Calculated properties

1. Ru2Co2NiAl5(010) surface in Amm2, slab thickness = 4.1 Å: r2SCAN net magnetization 0.33 μB/atom
2. CoPt2Ni(11-20) surface in R-3m, slab thickness = 12.0 Å: PBEsol net magnetization 0.82 μB/atom
3. SrLaVO4 in Cmcm: HSE06 net magnetization 0.29 μB/atom
4. CsCuF3(101) surface in P4/mbm, slab thickness = 11.7 Å: vdW-DF-cx net magnetization 0.00 μB/atom